Calculated properties

compound, symmetry, case, functional, remark, electron effective mass m* [m0]
orthorhombic BaSrHf2O6, "Imm2, no. 44", under +2.25% shear between [100] and [010], MS2, -, 0.57
orthorhombic zirconium titanate, "Pmma, no. 51", [010] axis strained uniaxially by -0.75%, GGA-PBEsol, -, 0.71
vacancy-ordered double perovskite cesium tin(IV) chloride, "Fm-3m, no. 225", [001] axis strained uniaxially by +1.6%, r2SCAN+D3(BJ), -, 0.57
trigonal CsRbZrF6, "P-3m1, no. 164", [1-100] axis strained uniaxially by -0.75%, GGA-PBEsol, doubtful: the result may have an error that comes from the set-up or the analysis, 4.27